First-principles data

formula, space group, functional, atomic volume [Å³/atom]
NbSnS2Se2, P-3m1, rVV10, 23.1